crystal  symmetry  method  remark  formation energy [eV/atom]
F$_6$FeIn  R$\bar{3}$m  optPBE-vdW  not the ground state  -2.11
Sr3Sb2P  P-62m  DFT-LDA  doubtful: it includes the strain energy of another functional's geometry  -1.07